According to r²SCAN+rVV10, monoclinic Hg3Te2Se (space group No. 5) has a formation energy of -0.18 eV per atom.

According to DFT (r2SCAN), monoclinic ordered SrSn0.5Ge0.5S2 (space group No. 8) has a formation energy of -1.41 eV per atom.

At the DFT (r2SCAN) level, monoclinic SnB2O5 (space group No. 14) shows a formation energy of -2.21 eV per atom.

At the r²SCAN+rVV10 level, orthorhombic Mg2SnSe4 (space group No. 74) shows a formation energy of -0.99 eV per atom.

At the r²SCANh level, triclinic Sr23CePoTe7O48 (space group No. 2) shows a formation energy of -2.54 eV per atom.

At the DFT (r2SCAN) level, trigonal Zr4Be2Al2C7 (space group No. 164) shows a formation energy of -0.40 eV per atom.

At the DFT-PBEsol level, GeTe (space group I4/mmm) shows a formation energy of -0.04 eV per atom. Experimentally, GeTe (R3m) has a formation enthalpy of -7.8 kcal/mol, or -0.169 eV/atom (298 K).

According to DFT-PBEsol, YRhAuSi (space group Cmcm) has a formation energy of -1.04 eV per atom.

At the DFT (r2SCAN) level, rhombohedral ZnScInSnO6 (space group No. 146) shows a formation energy of -2.27 eV per atom.

According to DFT (r2SCAN), orthorhombic Ca4TiN4 (space group No. 63) has a formation energy of -1.11 eV per atom.

According to hybrid DFT (HSE06), Lu2Ge2O7 (space group P41212) has a formation energy of -2.68 eV per atom.

At the r²SCAN+rVV10 level, Si2(CN2)N2 (space group Aea2) shows a formation energy of -0.80 eV per atom.

At the DFT (r2SCAN) level, tetragonal AgRu2S2Cl (space group No. 139) shows a formation energy of -0.50 eV per atom.

According to DFT (r2SCAN), rhombohedral ordered MgSe0.5S0.5 (space group No. 166) has a formation energy of -1.56 eV per atom.

According to r²SCANh, Sr24MoSi7O8 (space group Pm) has a formation energy of -1.37 eV per atom.

At the DFT (r2SCAN) level, trigonal Ga2Al7 (space group No. 164) shows a formation energy of 0.04 eV per atom.